Calculated properties

Q: What does HSE06 hybrid DFT give for sodium tetrahydroxozincate(II) (P2_1/c)?
A: The calculated minimum direct band gap is 5.21 eV and the calculated band gap with SOC is 5.21 eV.

Task: estimate the HSE06 hybrid DFT result for Rb3Ho2YS6 (C2/m) (remark: 4f levels left out).
Answer: calculated minimum direct band gap 3.64 eV

Q: What does HSE06 hybrid DFT give for K3ErSi3O8(OH)2 (Pnma) (remark: 4f levels left out)?
A: The calculated minimum direct band gap is 6.53 eV.

Task: estimate the HSE06 hybrid DFT result for Mg3Mn3(AsO4)4 (P2_1/c).
Answer: calculated minimum direct band gap 3.64 eV